Calculated properties

Within RPBE//r2SCAN+rVV10, the reaction La-O-H* + GaMe3 → La-O-GaMe2* + CH4 (next cycle's ligand exchange; following O-H* + LaCp3 → O-La(C5H5)2* + CpH and then O-La(C5H5)2* + H2O → O-La(C5H5)(OH)* + CpH and then O-La(C5H5)(OH)* + H2O → O-La(OH)2* + CpH; the grafted La is bonded to two O and two OH of the surface) on α-cristobalite SiO$_2$(101) surface with 4.9 single silanol groups/nm² (1.63 nm² cell) (remark: not checked against measurements; the starting surface has a lower form) is found to have an E$_{ads}$ before reaction (negative = bound) of -0.27 eV, an E(separated products) − E(separated reactants) of -0.60 eV, a net energy change from isolated reactants to isolated products at the most favorable site examined of -0.73 eV, a reaction energy ΔE from non-interacting reactants to adsorbed products, desorption not included of -0.55 eV and a ΔE$_{des}$ (gaseous product) of -0.04 eV.